Calculated properties

Compound; Functional; Remark; Result
CaZn2As2 (0001) on a SrF2 (111) substrate; r2SCAN+rVV10 with HSE06 band edges; -; "ΔE_v (CaZn2As2 relative to SrF2) 6.38 eV; ΔE_c (CaZn2As2 relative to SrF2) -1.48 eV"
MgGeAs2 (110)/AlAs (110); r2SCAN+rVV10; -; "interface separation energy 1.70 J m-2; minimum interfacial distance 2.41 Å; interfacial dipole energy -0.205 eV"
hexagonal NbN (10-10)/ZnSe (110); r2SCAN+rVV10; -; "minimum interfacial distance 2.09 Å; interfacial dipole energy -0.193 eV"
Fm-3m Au(111) on P21 HfZrO4(001) [ferroelectric hafnia (100)], fit 3; r2SCAN+rVV10; -; "minimum interfacial distance 2.33 Å; interfacial dipole energy 0.315 eV"
ZnO (0001)A/cubic C (111); r2SCAN+rVV10; -; minimum interfacial distance 1.35 Å
V (110)/rhombohedral InSe (0001) interface; r2SCAN+rVV10 with HSE06 band edges; this method failed a lab check: a barrier's change between two metals on one substrate; "n-type SBH 0.583 eV; p-type SBH 0.541 eV"
TlI (111)/Ge (111), lattice match 4; r2SCAN+rVV10; -; "interface separation energy 0.732 J m-2; minimum interfacial distance 2.70 Å; interfacial dipole energy -0.460 eV"
benitoite-type BaO9Si4; DFT (r2SCAN); -; "ρ_calc 3.80 g/cc; formation energy ΔE_cp relative to the most competing phases 10 meV/atom; atomization energy per atom 6.38 eV/atom"
CuAu (101) bonded to N-terminated ε-Fe2N-type Ta2N (−12−11); r2SCAN+rVV10; -; "work of interfacial separation per unit area 2.63 J m-2; work of adhesion (limited to the metal's work of cohesion) 2.63 J m-2; angle of contact 29.3 deg; separation between the metal and substrate slabs 1.49 Å"
P-6m2 MoP(10-10) on P-6m2 WC(10-10); r2SCAN+rVV10; -; minimum interfacial distance 1.83 Å
CdSe/Zn0.1875Cd0.8125Se0.375Te0.625 heterojunction, coherently strained to (001)-oriented Zn0.125Cd0.875Se; HSE06 + spin-orbit coupling; -; "ΔE_c (Zn0.1875Cd0.8125Se0.375Te0.625 relative to CdSe) 0.449 eV; ΔE_v (CdSe relative to Zn0.1875Cd0.8125Se0.375Te0.625) -0.713 eV; calculated band gap E_g of CdSe 1.37 eV; calculated band gap E_g of Zn0.1875Cd0.8125Se0.375Te0.625 1.11 eV"
BaHfN2 (001) on a BaCu2O2 (001) substrate; r2SCAN+rVV10 with HSE06 band edges; -; "ΔE_v (BaHfN2 relative to BaCu2O2) 0.587 eV; ΔE_c (BaHfN2 relative to BaCu2O2) 0.145 eV"